Computed values

With DFT-LDA, we obtain for orthorhombic Na$_3$FeO$_4$ in Pmn2$_1$ (+0.8% biaxial strain in the (001) plane) a volume of 12.0 Å³ per atom.
With GGA-PBE, we obtain for a sheet of FeSe (+1.6% biaxial strain in its plane) (remark: doubtful) a mean distance to the nearest neighbour of 2.306 Å, a height between the outermost atoms of 2.697 Å, a shortest distance from Se to its first shell of neighbours of 2.306 Å and a longest distance from Se to its first shell of neighbours of 2.306 Å.
Measurements on InGaO3 (β-Ga2O3 type, C2/m) find a band gap of 3.3 eV (approximate). Calculations on monoclinic InGaO$_3$ in Cm with GGA-PBEsol yield a theoretical smallest direct gap of 1.043 eV.
Calculations on HfTe2 in P-3m1 with LDA (VWN) yield a density of states within about 0.2 eV of the Fermi level of 0.309 states/eV per atom and a mean Fermi velocity of 5.213 10⁵ m/s.
With PET-MAD-S 1.6+D3(BJ) (machine-learned potential), we obtain for a sheet of AlGa$_5$Se$_6$ a lowest optical phonon at the zone centre (negative if imaginary) of 55.18 cm⁻¹.
With MEAM (force field), we obtain for monoclinic MnFe$_7$ in P2/m (+3% biaxial strain in the (001) plane) an energy relative to the unstrained cell of 19.50 meV/atom and a mean in-plane stress, positive in tension of 8.418 GPa.
With GGA-PBE, we obtain for HgZnSTe in R3m (+1.5% uniaxial strain along [11-20], other dimensions held) an energy relative to the unstrained cell of 0.916 meV/atom and a uniaxial stress, positive in tension of 0.814 GPa.
Calculations on cubic Co$_3$Au in Pm-3m (+1.5% uniaxial strain along [111]) with PET-OMat-S (machine-learned potential) yield a volume of 12.8 Å³ per atom.
With DFT-LDA, we obtain for cubic ordered BaZr$_{0.5}$Ti$_{0.5}$O$_3$ in Fm-3m an energy of formation of -3.62 eV per atom.
Calculations on tetragonal Ca$_2$PdO$_2$Cl$_2$ in I4/mmm with SevenNet-0 (machine-learned potential) yield a volume of 17.4 Å³ per atom.
In experiments on unstrained TiO2 (anatase, I41/amd), the electron mass is 1 m_e (approximate). Calculations on TiO2 in Fm-3m (on the lattice of HfO2) with PBE+rVV10L yield a mean electron mass of 0.91 electron masses.
Calculations on rhombohedral Li$_2$MgMn$_3$O$_8$ in R-3m with PBE+U yield an energy of formation of -2.21 eV per atom.
Experiment gives PbBr2 (Pnma) a refractive index of 2.53 (white light). Calculations on tetragonal PbBr$_2$ in P4$_2$/mnm with GGA-PBEsol yield a mean electronic relative permittivity of 4.979 and a long-wavelength refractive index (mean over directions) of 2.231.
Calculations on cubic ordered Cd$_{0.5}$Zn$_{0.5}$Ga$_2$O$_4$ in F-43m (+2.4% uniaxial strain along [110]) with GGA-PBE (remark: doubtful) yield a hole mass (harmonic mean over directions) of 2.041 m_e.
With PBE+U, we obtain for tetragonal Na$_2$La$_2$Mn$_3$O$_{10}$ in I4/mmm a largest spin moment on one atom of 3.250 μB.
With HSE03, we obtain for TaNbP2 in C2 (C2 order) (remark: doubtful: it includes the strain energy of another functional's geometry) an energy relative to the Pc order with 38% unlike pairs of -0.168 meV/atom.
Calculations on hexagonal ordered Sn$_{0.5}$Si$_{0.5}$O$_2$ in P6$_3$mc (on the lattice of GeSiO4) with HSE03 yield a theoretical band gap of 5.78 eV.
Calculations on B2 CoAl in Pm-3m (+1% biaxial strain in the (110) plane) with EAM (force field) yield a volume of 11.1 Å³ per atom.
Experiment gives LaCl3 (P63/m) a static permittivity of 8.45 (hexagonal, single crystal, in the basal plane, 293 K, IR reststrahlen reflection fit). Calculations on hexagonal LaCl$_3$ in P6$_3$/m with GGA-PBE yield a static permittivity of 10.0.
With r2SCAN meta-GGA, we obtain for Ca3AsBr3 in Pm-3m an energy of formation of -2.13 eV per atom.
Calculations on tetragonal ZrWTe$_8$ in P422 with rVV10 yield a density of states within about 0.2 eV of the Fermi level of 0.280 states/eV per atom.
Calculations on hexagonal Sc$_5$C$_3$N in P6$_3$mc (at 3 GPa) with GGA-PBEsol yield a lattice constant a of 3.681 Å, a lattice constant c of 22.74 Å, a density of 3.421 g/cm³, a mean distance to the nearest neighbour of 2.119 Å, a shortest distance from Sc to its first shell of neighbours of 2.052 Å and a longest distance from Sc to its first shell of neighbours of 2.295 Å.
In experiments on AlAs (F-43m), the melting point is 2013 K (cubic). With r2SCAN meta-GGA, we obtain for AlAs a hole mass (harmonic mean over directions) of 0.267 m_e and a melting point of 1952 K.
Calculations on MgS in F-43m (-0.75% uniaxial strain along [111]) with HSE06@PBE yield a theoretical smallest direct gap of 4.439 eV.
With revPBE, we obtain for PdNi in Pmmn (no spin) (remark: doubtful) a density of states within about 0.4 eV of the Fermi level of 1.992 states/eV per atom.
With GGA-PBE, we obtain for monoclinic CaMgZnN$_2$ in P2/c (on the lattice of SrMgZnN2) a mean electron mass of 0.13 electron masses.
With r2SCAN meta-GGA, we obtain for perovskite BaZrS$_3$ (+3% biaxial strain in the (100) plane) a lowest optical phonon at the zone centre (negative if imaginary) of 41.72 cm⁻¹.
With AM05, we obtain for 2H delafossite CuInO$_2$ (+1% uniaxial strain along [0001]) an energy relative to the unstrained cell of 0.820 meV/atom.
Calculations on Ba2FeNbO6 in P4/mmm with CHGNet 0.3.0 (machine-learned potential) (remark: not the ground state; without LO-TO splitting) yield a top optical phonon of 644 cm⁻¹.
Calculations on InCu7O4 in C2/m (-0.5% uniaxial strain along [001]) with GGA-PBE yield a hole mass (harmonic mean over directions) of 1.446 m_e, an energy relative to the unstrained cell of 0.027 meV/atom and a uniaxial stress, positive in tension of -0.104 GPa.
Calculations on orthorhombic ScBP$_2$ in Amm2 (at 8 GPa) with GGA-PBEsol yield a theoretical band gap of 0.00 eV.
Calculations on tetragonal BaTiO3 in P4mm (-1.5% biaxial strain in the (100) plane) with GGA-PBE yield an energy relative to the unstrained cell of 4.180 meV/atom and a mean in-plane stress, positive in tension of -3.503 GPa.